Simulation summary

## bare Ru(0001) surface, reaction Ru(tmm)(CO)3 → C7H5O3Ru* + H* (by C-H scission; Ru(tmm)(CO)3 = tricarbonyl(trimethylenemethane)ruthenium) at a full inhibitor layer of acetic acid (bound by AcOH → C2H3O2* + ½ H2; 7.6 per nm²), less one molecule per cell,, in-plane cell area 1.57 nm²
r²SCAN+rVV10 results
transition-state Bader charge of the reacting Ru atom: 0.14 e
transition-state Bader charge of the reacting C atom: -0.34 e
transition-state Bader charge of the reacting H atom: 0.02 e

## HF + Ge(OH)3(NH2) → NH3 + GeF(OH)3 (in water), in pure water, 1 M undissociated molecules, continuum solvation only
DLPNO-CCSD(T)/CBS//B3LYP-D4 plus ωB97M-V/SMD solvation results
remark: checked against only a few measurements; the continuum hydrates HF too weakly
ΔrG(25 °C): -39.9 kJ/mol

## an extra In atom in borosilicate glass with four B to 15 Si, charge 0, mean over cells' lowest sites
r2SCAN results
remark: the glass is a bond-switching model
QB(In): 0.39 e
total spin magnetic moment: 1 Bohr magnetons

## an adlayer of Me-amd on Rh(111), 1.57 nm² cell, Me-amd: N,N'-dimethylacetamidinate
rev-vdW-DF2 results
electron work function at a surface coverage of 2.5 nm⁻²: 3.09 eV
mean atoms-in-molecules (Bader) net charge per adsorbate at 2.5 per square nanometre: -0.34 e
electron work function at a surface coverage of 3.2 nm⁻²: 2.90 eV
mean atoms-in-molecules (Bader) net charge per adsorbate at 3.2 per square nanometre: -0.36 e
electron work function at a surface coverage of 3.8 nm⁻²: 2.72 eV
mean atoms-in-molecules (Bader) net charge per adsorbate at 3.8 per square nanometre: -0.37 e

## gas-phase fragmentation of PO2H⁺ to O⁺ and neutral P(O)H
ωB97M-V//ωB97X-D3(BJ) results
remark: not checked against measurements
ΔE of dissociation at 0 K: 7.20 eV

## H2O2 + Si(OH)3(OSiH3) → Si(OH)3(OOH) + SiH3(OH) (in water), in pure water, 1 M undissociated molecules, continuum solvation only
ωB97M-V/SMD//B3LYP-D4 results
remark: checked against only a few measurements
ΔrG(25 °C): 28.5 kJ/mol
change in electronic energy on reaction: 32.0 kJ/mol

## monoclinic hafnium(IV) oxide (P2_1/c), H interstitial defect neighboring a H interstitial defect (H_i–H_i), spin state with total moment 1 μB for defect charge -1 and 0 μB for defect charge -2, metastable form of the defect at charge -2
DD-r²SCAN results
remark: one charge is never the lowest (negative U); the pair isn't bound at some charges; such values missed their lab check
vertical absorption energy for exciting an electron from the defect at charge -2 to the conduction band: 4.90 eV

## gas-phase dissociative ionization e⁻ + ZnMe(NSi2H6) → ZnMe⁺ + NSi2H6 + 2 e⁻
CCSD(T)//ωB97X-D3(BJ) results
remark: not checked against measurements
minimum energy thermochemically required for the reaction at 0 K: 11.57 eV

## gaseous MoO2Cl(OEt), name: chloro(ethoxo)dioxomolybdenum
B2GP-PLYP-D3(BJ)//ωB97X-D3(BJ) results
remark: not checked against measurements; the ion is at best metastable
adiabatic ionization potential: 10.48 eV

## Si4O5N2 glass, one NH3 molecule, at the bottleneck of one simulation cell, within a ring of 8 Si, 4 N and 4 O, centered 1.95 Å from the nearest atom of the unperturbed glass, shortest contact H···O 2.32 Å
transition-state theory on r²SCAN+rVV10 results
remark: not checked against measurements; a learned potential made the glass; uncertain by an order of magnitude or more; a real film may be far more permeable
log10 of that cell's dilute-gas permeability in mol/(m s Pa) at 200 °C: -22.3
log10 of that cell's dilute-gas permeability in mol/(m s Pa) at 400 °C: -20.1
log10 of that cell's dilute-gas permeability in mol/(m s Pa) at 900 °C: -17.7

## reaction Ir(CH2CHCH2)2(CH2CCH2)* → Ir(CH2CHCH2)2* + CH2CCH2* on Si-terminated IrSi(011) (axes b < a < c)
optB88-vdW//rev-vdW-DF2 results
remark: the same calculation in rev-vdW-DF2 missed its lab check; the barrier may be far too high, as the path may not begin at the reactant's lowest pose; no saddle was found on the path
top of the proposed energy profile, referenced to the adsorbed reactant: 0.84 eV

## hydroxylated β-Ga2O3(010) surface with 5.8 terminal and 5.8 bridging OH groups per nm², C atom (in C3H9Si; bonded to 3 H and Si; one of 3 alike) of the adsorbed product of the step O-H* + SiMe3(NMe2) → O-SiMe3* + HNMe2, surface concentration Γ = 0.73 nm⁻²
r²SCAN+rVV10 results
remark: the product may have lower forms
r(C-H): 1.09 angstrom
r(C-Si): 1.87 angstrom
height z (z = 0 at the top heavy atom of the adsorbate-free surface): 1.8 angstrom

## crystalline AsI3, crystalline molecular solid, R-3 symmetry, primitive-cell Z = 2
r²SCAN-D4//rev-vdW-DF2 results
remark: the same calculation in rev-vdW-DF2 missed its lab check on differences between like compounds; melting and decomposition are ignored; the crystal's bond lengths may be wrong, to judge by measurements; the molecule's bonding changes as it leaves the crystal; the crystal's vibrations may need more k-points
log10 of the 25 °C saturation vapor pressure in Pa: 1.4
log10 of the 150 °C saturation vapor pressure in Pa: 5.3
log10 of the 200 °C saturation vapor pressure in Pa: 6.2
log10 of the 250 °C saturation vapor pressure in Pa: 7.0
temperature at which the vapour pressure of the solid reaches 1 Torr: 315 K

## Ti(C2H5)I3* + H* → TiI3* + C2H6* over the Al-terminated γ-TiAl (110) surface
harmonic transition-state theory on r²SCAN+rVV10//rev-vdW-DF2 results
remark: the same calculation in rev-vdW-DF2 missed its lab check on barriers; a much lower path may exist; the slab's lower magnetic state isn't used
log10 k_fwd (s⁻¹ per site, unit coverages) at 200 °C: -2.6
log10 k_fwd (s⁻¹ per site, unit coverages) at 300 °C: 0.2
log10 k_fwd (s⁻¹ per site, unit coverages) at 400 °C: 2.2
log10 of the backward rate constant in site⁻¹ s⁻¹ at 300 °C and unit coverages: -1.5

## gas-phase dissociation Hf(NEt2)3⁻ → Hf(NEt2)2 + NEt2⁻
ωB97M-V//ωB97X-D3(BJ) results
remark: not checked against measurements; more diffuse functions might bind the anion more
ΔE of dissociation at 0 K: 3.23 eV

## a free-standing (101) film of 5 cation layers cut from tetragonal (P42/nmc) ZrO2, indexed on a 3.6 × 3.6 × 5.2 Å cell, with 5 H2O taken up on each face per 45 Å² cell
r²SCAN+rVV10 results
remark: not checked against measurements; some molecules are loosely bound and turn easily; sensitive to the arrangement of H
mean cation–anion bond length in cation layer 1 (numbered from the higher-vacuum-level side): 2.131 angstrom
mean cation–anion bond length in cation layer 2 (numbered from the higher-vacuum-level side): 2.153 angstrom
mean cation–anion bond length in cation layer 3 (numbered from the higher-vacuum-level side): 2.153 angstrom
mean cation–anion bond length in cation layer 4 (numbered from the higher-vacuum-level side): 2.152 angstrom
mean cation–anion bond length in cation layer 5 (numbered from the higher-vacuum-level side): 2.132 angstrom

## gas-phase reaction Hf(CH3O)3Cp + Si(NH2)4 → Hf(CH3O)3(NH2) + Si(NH2)3(cyclo[CHCHCHCHCH]), second reactant: a molecular model of an amino group; surface modeled: silicon nitride
ωB97M-V//ωB97X-D3(BJ) results
remark: not checked against measurements; another of the model's groups binds in the highest saddle, which may lie too low
TS enthalpy at 298 K relative to separated reactants (singlet pathway, step 2 of 2): 82.8 kJ/mol

## amorphous Si3N4, surface groups: 4.3 NH2/nm² + 4.3 NH/nm², reaction N-H* + benzaldehyde → N-(benzaldehyde·H)*, in-plane cell area 1.16 nm²
optB88-vdW//r²SCAN+rVV10 results
remark: not checked against measurements; its edge-sharing tetrahedra may be unusually reactive; one patch of a glass that a learned potential made; the slab has a lower form
reaction energy before product desorption, relative to the separated reactants: -0.97 eV

## tetragonal tantalum trialuminide (I4/mmm), interstitial Ta (Ta_i), Al3Ti-type structure
r2SCAN results
remark: a host atom left its site as it relaxed
Ω_rel (supercell size: 256 sites): 25.2 Å³
distance from the point-defect atom to the closest tantalum atom: 2.78 angstrom

## AlN(0001) surface terminated by NH2 on three quarters of the top Al and by NH3 on the remaining quarter, reaction N-H* + Hf(OiPr)4 → N-Hf(OiPr)3* + iPrOH (Hf(OiPr)4 = tetraisopropoxohafnium), in-plane cell area 1.00 nm²
optB88-vdW//r²SCAN+rVV10 results
remark: not checked against measurements; the polar slab has an unscreened field
reaction energy before product desorption, relative to the separated reactants: -1.83 eV
reaction energy between isolated reactants and isolated products: -1.25 eV
energy cost of desorbing the volatile by-product: 0.57 eV

## SiOCH, modeled as methylated amorphous SiO2 with 2.8 Si-CH3 and 1.4 OH per nm², reaction OH* + Si(OH)(OtBu)3 → C12H27O4Si* + H2O (Si(OH)(OtBu)3 = tris(tert-butoxy)(hydroxy)silane), 1.45 nm² surface unit cell, gas-phase pressure of 10 Pa
transition-state theory on HSE06-D3(BJ)//r²SCAN+rVV10 results
remark: r2SCAN+rVV10 missed its lab check on sticking probabilities; one patch of a glass that a learned potential made; the slab may have a lower form; with estimated vibrations
log10 of the first-order rate constant for reaction of the adsorbed species, in s⁻¹, at 250 °C: -2.4

## gaseous YCl3(OH2)⁻, doublet, anion of: aquatrichloroyttrium
ωB97X-D3(BJ) results
maximum bond angle θ(Cl-Y-O): 177 degrees

## fluorine interstitial defect in amorphous In-Ga-Zn oxide of metal composition In:Ga:Zn = 4:1:1, fluoride site in the -1 state, F bound to 2 In (2.19, 2.25 Å), EF at the CB edge, ref. ½F2
HSE06 (relaxed in HSE06) results
remark: a learned potential made the glass; not checked against measurements; one site in one model; includes a lasting rearrangement of the glass
defect formation energy E^f[X^q] for q = -1: -2.79 eV

## bixbyite diindium trioxide, interstitial Zn (Zn_i) diffusion, path: the lowest for long-range travel, charge +2
r2SCAN results
remark: not checked against measurements
minimum eigenvalue of ΔPij = Pij(saddle) − ⟨Pij(ground state)⟩, averaged over orientations, P being the elastic dipole tensor (positive for expansion): -1.0 eV
second-largest eigenvalue of the migration dipole tensor P_sad − ⟨Pgs⟩, ground state averaged over its orientations, positive sign for dilation: 8.5 eV
ΔP_max, largest principal elastic dipole of the transition state after subtracting the orientation-averaged ground-state dipole (positive for dilatation of the crystal): 10.5 eV